Calculated properties

optB86b-vdW predicts that In substituting for Hf in Co2HfSi2 (I4/mmm) (20% In) has a DOS near E$_F$ (about ±0.4 eV) of 0.568 states/eV per atom.
WC gives a zirconium substitutional on hafnium ($\mathrm{Zr_{Hf}}$) (15-fold site) in Hf$_5$Si$_3$ (P6$_3$/mcm, #193) (doped with 10% zirconium) a DOS near E$_F$ (about ±0.4 eV) of 0.495 states/eV per atom.
r2SCAN predicts that a neutral O vacancy (next to 1 Sn) in La6SnO12 (R-3) (38-atom cell) has a DOS near E$_F$ (about ±0.4 eV) of 0.858 states/eV per atom.
r2SCAN predicts that a neutral N vacancy in Sr2IrN2 (I4/mmm) (25-atom cell) has a DOS near E$_F$ (about ±0.4 eV) of 0.685 states/eV per atom.
r2SCAN gives neutral zinc on the platinum site ($\mathrm{Zn_{Pt}}$) (site 2 of 5) in Pt$_{12}$AgZn$_3$ (P4/mmm, #123) (32 atoms per supercell) a DOS near E$_F$ (about ±0.4 eV) of 0.713 states/eV per atom.
HSE12s gives a fluorine substitutional on carbon ($\mathrm{F_{C}}$) in B1 HfC (doped with 3.7% fluorine) a DOS near E$_F$ (about ±0.4 eV) of 0.121 states/eV per atom.
PBEsol gives a nitrogen substitutional on carbon ($\mathrm{N_{C}}$) in Y$_6$In$_2$C (Fm-3m, #225) (on 1 of 4 sublattice sites) a DOS near E$_F$ (about ±0.4 eV) of 0.681 states/eV per atom.
rev-vdW-DF2 gives NiAgIn$_4$ (P4/mmm, #123) a DOS near E$_F$ (about ±0.4 eV) of 0.418 states/eV per atom.
N12 predicts that a phosphorus substitutional on magnesium ($\mathrm{P_{Mg}}$) in MgCu$_2$O$_3$ (Pmmn, #59) (on 1 of 8 sublattice sites) has a DOS near E$_F$ (about ±0.4 eV) of 0.448 states/eV per atom.
r2SCAN+D3(BJ) predicts that a germanium substitutional on silicon ($\mathrm{Ge_{Si}}$) in SrZnSi (P6$_3$/mmc, #194) (on 1 of 8 sublattice sites) has a DOS near E$_F$ (about ±0.4 eV) of 0.216 states/eV per atom.
r2SCAN gives Mn$_5$Ga$_6$ (Immm, #71) a DOS near E$_F$ (about ±0.4 eV) of 0.475 states/eV per atom, a spin polarization near the Fermi level of -25.62 % and a highest spin moment of any atom of 3.443 Bohr magnetons.
HSEsol predicts that Lu substituting for Cd in CdO (Fm-3m) (25% Lu) has a DOS near E$_F$ (about ±0.4 eV) of 0.084 states/eV per atom.
HSE12s gives La2Ir5B4 (Fmmm) a DOS near E$_F$ (about ±0.4 eV) of 0.217 states/eV per atom.
r2SCAN gives La4Zn4Al3In (Pm) a DOS near E$_F$ (about ±0.4 eV) of 0.524 states/eV per atom, an arithmetic mean of the Voigt and Reuss shear moduli of 40.18 GPa, an E$_{VRH}$ of 97.22 GPa, a LaZnAl–LaZnIn mixing energy (C2/m endmembers as reference) of 4.206 meV/atom, a Poisson's ratio (Voigt–Reuss–Hill average) of 0.210 and a polycrystalline P-wave velocity of 4.299 km s⁻¹.
r2SCAN+D3(BJ)+SOC gives N substituting for O (4-fold site) in Y6BiO12 (R-3) (4.17% N) a DOS near E$_F$ (about ±0.4 eV) of 0.077 states/eV per atom.
HSEsol gives a nickel substitutional on copper ($\mathrm{Ni_{Cu}}$) in Ti$_6$RhCu (Fmmm, #69) (on 1 of 4 sublattice sites) a DOS near E$_F$ (about ±0.4 eV) of 0.681 states/eV per atom.
HISS gives VAu7Cu8 (Fmmm) (close pair) a DOS near E$_F$ (about ±0.4 eV) of 0.254 states/eV per atom.
BEEF-vdW gives a copper substitutional on magnesium ($\mathrm{Cu_{Mg}}$) in MgNi$_2$In (P4/mmm, #123) (on 1 of 8 sublattice sites) a DOS near E$_F$ (about ±0.4 eV) of 0.574 states/eV per atom.
r2SCAN+rVV10 predicts that Ru$_2$CoPtAl$_4$ (Cmmm, #65) has a DOS near E$_F$ (about ±0.4 eV) of 0.379 states/eV per atom, a spin polarization near the Fermi level of -2.46 % and a highest spin moment of any atom of 0.869 Bohr magnetons.
HSE12s gives Fe2PtPdSi2 (P4mm) a DOS near E$_F$ (about ±0.4 eV) of 0.387 states/eV per atom, a spin polarization near the Fermi level of -17.09 % and a highest spin moment of any atom of 3.365 Bohr magnetons.
LDA gives WCoPt2 (Cmcm) a DOS near E$_F$ (about ±0.4 eV) of 0.979 states/eV per atom, a spin polarization near the Fermi level of -12.12 % and a highest spin moment of any atom of 0.550 Bohr magnetons.
HSE06 gives YRu4P2 (P42/mnm) a DOS near E$_F$ (about ±0.4 eV) of 0.537 states/eV per atom.
PBEsol predicts that neutral cobalt on the nickel site ($\mathrm{Co_{Ni}}$) (site 1 of 4) in Co$_3$Ni$_4$Al$_7$ (Pm, #6) (28 atoms per supercell) has a DOS near E$_F$ (about ±0.4 eV) of 0.559 states/eV per atom, a spin polarization near the Fermi level of 0.84 %, a net spin magnetisation per cell of 0.742 Bohr magnetons and a highest spin moment of any atom of 0.206 Bohr magnetons.
r2SCAN predicts that a platinum substitutional on gold ($\mathrm{Pt_{Au}}$) in Au$_2$CuSn$_3$ (Cmcm, #63) (doped with 25% platinum) has a DOS near E$_F$ (about ±0.4 eV) of 0.360 states/eV per atom.
r2SCAN+rVV10 predicts that a chromium substitutional on platinum ($\mathrm{Cr_{Pt}}$) in PtIn$_2$ (Fm-3m, #225) (on 1 of 8 sublattice sites) has a DOS near E$_F$ (about ±0.4 eV) of 0.400 states/eV per atom, a spin polarization near the Fermi level of -3.56 %, a net spin magnetisation per cell of 3.964 Bohr magnetons and a highest spin moment of any atom of 3.824 Bohr magnetons.
HSEsol predicts that CaPtGa (P-6m2, #187) has a DOS near E$_F$ (about ±0.4 eV) of 0.458 states/eV per atom.
SOGGA gives a neutral H interstitial in CaCu2Al (R-3m) (32-atom cell) a DOS near E$_F$ (about ±0.4 eV) of 0.430 states/eV per atom.
HSE12s gives Au$_7$Ag$_3$ (C2/m, #12) a DOS near E$_F$ (about ±0.4 eV) of 0.224 states/eV per atom.
rVV10 gives a neutral Zr vacancy in HfZrS3Te (P-3m1) (36-atom cell) a DOS near E$_F$ (about ±0.4 eV) of 0.208 states/eV per atom.
r2SCAN+rVV10 gives a neutral cobalt vacancy ($\mathrm{V_{Co}}$) (site 6 of 6) in Co$_3$Cu$_2$ (Cm, #8) (30 atoms per supercell) a DOS near E$_F$ (about ±0.4 eV) of 0.728 states/eV per atom, a spin polarization near the Fermi level of -62.12 %, a net spin magnetisation per cell of 31.93 Bohr magnetons and a highest spin moment of any atom of 1.998 Bohr magnetons.
HSE06 predicts that an iron substitutional on manganese ($\mathrm{Fe_{Mn}}$) in Y$_2$MnNi$_4$P$_3$ (P-4m2, #115) (on 1 of 4 sublattice sites) has a DOS near E$_F$ (about ±0.4 eV) of 0.333 states/eV per atom, a spin polarization near the Fermi level of -4.59 %, a net spin magnetisation per cell of 17.62 Bohr magnetons and a highest spin moment of any atom of 4.043 Bohr magnetons.
r2SCAN gives a neutral native niobium interstitial ($\mathrm{Nb_{i}}$) in ordered YTa$_{0.5}$Nb$_{0.5}$Si (P-4m2, #115) (24 atoms per supercell) a DOS near E$_F$ (about ±0.4 eV) of 0.697 states/eV per atom.